Computed values

[DFT (LDA)] Sn3TeSe5 (space group R3, no. 146), -1.5% isotropic strain within the (0001) plane: volume = 25.3 Å³ per atom
[DFT-HSE06] Ga2CrN3 (space group C2/m): volume = 9.2 Å³ per atom
[PET-MAD-S 1.6 (machine-learned potential)] L12 Pt3Cd, +1.6% isotropic strain within the (001) plane: volume = 16.3 Å³ per atom
[vdW-DF3-opt1] Sc2RuIr (space group Fm-3m): volume = 16.1 Å³ per atom